First-principles data

Formula & Method & Remark & Activation barrier relative to the adsorbed reactant [eV] \\
\hline
H-transfer step from adsorbed AlHF$_{2}$ to the Mo(110) surface, AlHF$_{2}$* → AlF$_{2}$* + H* & rev-vdW-DF2 & this method missed its lab check; a bond is so stretched that an adsorbate may be little more than its pieces & 0.02 \\